Simulation summary

Y<sub>2</sub>HgO<sub>2</sub> (I4/mmm) by r2SCAN → width of the transparency window above the lowest plasmon 0.00 eV, energy width of the hyperbolic regime 0.38 eV, C*<sub>ab</sub> 10, L* 67, a* -1, colour coordinate b* 10
Li7Tl (Fm-3m) by r2SCAN → clean-limit coherence length (r2SCAN) 833 nm, defect-free London length λ<sub>L</sub> with the r2SCAN functional 48 nm, λ⟨ω²⟩ (r2SCAN) 234 meV², ω<sub>log</sub> (r2SCAN) 11.6 meV, B<sub>c</sub>(0 K) 6 mT
LuY<sub>4</sub>In<sub>3</sub> (Cmcm) by r2SCAN → calculated band gap 0.0 eV
Pb2Ti3O8 (C2/m) by r2SCAN+rVV10 → magnetic moment 0.0 Bohr magnetons per atom
RbLiSe (P4/nmm) by r2SCAN+rVV10 → E<sub>f</sub> -1.4 eV per atom
FrLaO<sub>2</sub> (P3<sub>1</sub>21) by HSE06, of the electrons alone, at long wavelengths → birefringence 0.030, optical refractive index 1.778
Mg<sub>2</sub>P<sub>2</sub>Se<sub>6</sub> (R-3) by r2SCAN+rVV10 with independent particles and HSE06's gap, at 589 nm → optical birefringence at λ = 589 nm (provided ħω is below the direct bandgap) 0.414, refractive index at 589 nm (for photon energies below the direct gap) 2.68
B1 sodium chloride by r2SCAN → electronic part of the relative permittivity (ε<sub>el</sub>) 2.41, lowest optic-mode frequency ω<sub>opt</sub>,min 171 cm⁻¹, wavenumber of the highest vibrational mode at the Brillouin zone center with TO–LO splitting 260 cm⁻¹, Na vibrational wavenumber (in phase with its own images) 160 cm⁻¹; vs experiment: electronic permittivity 2.25 (NaCl structure, square of refractive index)
RbLiCl2 (I-42d) by HSE06 → calculated smallest direct gap 6.29 eV
CsClF (I4/mmm) by r2SCAN+rVV10 → maximum zone-center phonon frequency without the nonanalytic correction 414 cm⁻¹, Raman shift of the strongest line from 120 to 400 cm⁻¹ 244 cm⁻¹, differential Raman cross-section per unit volume of the most intense peak between 120 and 400 cm⁻¹ 474.1 10⁻⁹ per cm and steradian, combined scattering efficiency of all Raman peaks from 120 to 400 cm⁻¹ (longitudinal optical phonons omitted) 676.1 10⁻⁹ per cm and steradian, peak area of the strongest Raman mode in the 120–400 cm⁻¹ region normalized to the area of the entire spectrum 31 %
ZnIn2Se4 (I-4) by r2SCAN → electron density-of-states effective mass 0.15 m₀, smallest principal value of the conduction-band effective mass tensor 0.14 m₀, maximum directional electron effective mass 0.18 m₀, energy separation to the next conduction band at the CBM 1.39 eV, valence-band density-of-states effective mass in r2SCAN 1.64 m₀, lowest hole effective mass in any crystal direction 0.62 m₀
Yb2Ag7 (Cmcm) by r2SCAN → shear modulus 29 GPa, elastic modulus (E) 77 GPa
Ti<sub>2</sub>O<sub>3</sub>(CNO)<sub>2</sub> (P-1) by HSE06 → calculated smallest direct gap 3.42 eV
Cs<sub>3</sub>AgO (P6<sub>3</sub>/mmc) by r2SCAN → E<sub>f</sub> -0.7 eV per atom
chalcopyrite silver indium telluride by r2SCAN+rVV10 → electron density-of-states effective mass 0.07 m₀, smallest principal value of the conduction-band effective mass tensor 0.07 m₀, maximum directional electron effective mass 0.08 m₀, energy separation to the next conduction band at the CBM 1.60 eV, m*<sub>DOS</sub>,h 0.58 m₀, lowest hole effective mass in any crystal direction 0.39 m₀
TmOBr (R-3m), temperature: 300 by r2SCAN+rVV10 → κ<sub>lat</sub> along the highest-conductivity axis (T = 300 K, r2SCAN+rVV10) 17.6 W/(m·K), r2SCAN-BTE orientationally averaged lattice thermal conductivity at 300 K in the isotopically pure limit 12.50 W/(m·K), relative weight of four-phonon processes in the scattering of heat-conducting phonons at 300 K (r2SCAN Boltzmann transport) 7 %, Λ<sub>50</sub> at 300 K (phonon BTE, r2SCAN) 45.0 nm, κ<sub>ph</sub>,a (300 K, r2SCAN BTE) 17.58 W/(m·K), phonon thermal conductivity along b at 300 K from r²SCAN Boltzmann transport calculations 17.58 W/(m·K)
AuSbTe<sub>3</sub> (R3m) by optB86b-vdW → magnetic moment 0.0 Bohr magnetons per atom
Zr2OsPtSb2 (P-4m2) by r2SCAN+rVV10 → effective mass of electrons 1.08 m₀
Na<sub>2</sub>BaSiO<sub>4</sub> (I-42m) by PBEsol → V/N 14 Å³ per atom
Cs<sub>2</sub>PdAuI<sub>5</sub> (Pmm2) by r2SCAN+rVV10 → crystallographic density D<sub>x</sub> 5.52 g/cm^3, cohesive energy per atom 2.76 eV per atom
CaPdIn (Pnma) by r2SCAN, for the best-conducting or the mean polarisation → first plasmon energy E<sub>p</sub> (best-conducting or mean polarisation) 10.87 eV
AuGa9 (R32) by r2SCAN, from the optical spectrum → ħω_p (Drude) 6.16 eV
Ru<sub>3</sub>Al<sub>2</sub> (I4/mmm) by r2SCAN → energy width of the hyperbolic regime 0.00 eV, C*<sub>ab</sub> 3, L* 81, a* 3, colour coordinate b* 1, smallest principal value of ħω_p 2.25 eV
LiHF<sub>2</sub> (lithium bifluoride) (Pnnm) by HSE06 → E<sub>f</sub> -2.4 eV per atom; vs experiment: LiHF2 (R-3m): formation enthalpy -945.3 kJ/mol (298 K)